WS2 (space group Pa-3), at 3 GPa by r²SCAN+rVV10 → density of states within about 0.4 eV of the Fermi level 0.985 states/eV per atom
YBa2Cu3O7 (space group Pmmm), +1.5% shear strain between [010] and [100] by r²SCAN → density of states within about 0.4 eV of the Fermi level 0.246 states/eV per atom, energy relative to the unstrained cell 0.891 meV/atom, shear stress 1.443 GPa
TaSi2C3 (space group P3m1, #156), (0001)-plane biaxial strain: -1.6% by rSCAN → density of states within about 0.4 eV of the Fermi level 0.198 states/eV per atom
Be12Ni (space group I4/mmm, #139) by WC (remark: doubtful: the average over energy may be far from the value at the Fermi level itself, and can even change the other way) → density of states within about 0.4 eV of the Fermi level 0.179 states/eV per atom
TiZr2Ta5Si4 (space group Cmm2, #35) by LDA → density of states within about 0.4 eV of the Fermi level 0.609 states/eV per atom
TaW2MoSe8 (space group P3m1, #156), (0001)-plane biaxial strain: -2.4% by LDA → density of states within about 0.4 eV of the Fermi level 0.223 states/eV per atom
Nb8CN7 (space group C2/m, #12), [100] axis strained uniaxially by +1% by optB88-vdW → density of states within about 0.4 eV of the Fermi level 0.285 states/eV per atom
ZnMnTe2 (space group Pmmm) by PBE → density of states within about 0.4 eV of the Fermi level 0.289 states/eV per atom, largest spin moment on one atom 3.833 μB
CoGe2 (cobalt digermanide) (space group Cmce, #64) by vdW-DF2 → density of states within about 0.4 eV of the Fermi level 0.429 states/eV per atom
rhombohedral Sb (space group R-3m) by AM05 (remark: doubtful) → density of states within about 0.4 eV of the Fermi level 0.177 states/eV per atom
Sc5YN6 (space group C2/m, #12) by PBEsol → density of states within about 0.4 eV of the Fermi level 0.045 states/eV per atom
Ti2NbN3 (space group C2/m, #12), strained +3.6% in shear between [010] and [100] by LDA → density of states within about 0.4 eV of the Fermi level 0.421 states/eV per atom, energy relative to the unstrained cell 7.405 meV/atom, shear stress 7.002 GPa
V2Al5 (space group P4/mbm), -0.5% biaxial strain in the (001) plane by PBE → density of states within about 0.4 eV of the Fermi level 0.583 states/eV per atom
W2GeSi3 (space group I41md) by r²SCAN+rVV10 (remark: doubtful) → density of states within about 0.4 eV of the Fermi level 0.121 states/eV per atom
YScV2Si4S4 (space group I4mm, #107), under biaxial strain of +2.4% in the (001) plane, other dimensions fixed by r²SCAN → density of states within about 0.4 eV of the Fermi level 0.445 states/eV per atom, mean in-plane stress, positive in tension 6.206 GPa
TiRuO4 (space group P21/c), +3% biaxial strain in the (010) plane, other dimensions held by LDA → density of states within about 0.4 eV of the Fermi level 0.710 states/eV per atom, largest spin moment on one atom 0.005 μB
FeSb (iron monoantimonide) (space group Cmcm, #63), (001)-plane biaxial strain: +1% by PBE → density of states within about 0.4 eV of the Fermi level 0.833 states/eV per atom, largest spin moment on one atom 1.603 μB
MoZr2TiSi8 (space group Amm2, #38), strained +3.6% in shear between [100] and [001] by r²SCAN → density of states within about 0.4 eV of the Fermi level 0.415 states/eV per atom, energy relative to the unstrained cell 6.081 meV/atom, shear stress 3.546 GPa
ordered Ta0.375Nb0.625N (space group P3m1, #156) by r²SCAN → density of states within about 0.4 eV of the Fermi level 0.077 states/eV per atom
ordered Al0.5In0.5 (space group R-3m, #166) by PBE → density of states within about 0.4 eV of the Fermi level 0.432 states/eV per atom
LaNi3 (space group R-3m) by PBEsol (remark: doubtful) → density of states within about 0.4 eV of the Fermi level 0.821 states/eV per atom
Ru2Co2Cu3Al7 (space group P4mm, #99) by PBE → density of states within about 0.4 eV of the Fermi level 0.397 states/eV per atom, spin polarisation near the Fermi level 0.07 %, largest spin moment on one atom 0.299 μB
Ti5NbN6 (space group C2/m), +1.5% biaxial strain in the (001) plane by PBEsol → density of states within about 0.4 eV of the Fermi level 0.426 states/eV per atom, energy relative to the unstrained cell 8.208 meV/atom, mean in-plane stress, positive in tension 8.972 GPa
Pb3ZrNb2O9 (space group Pm, #6) by SCAN → density of states within about 0.4 eV of the Fermi level 0.298 states/eV per atom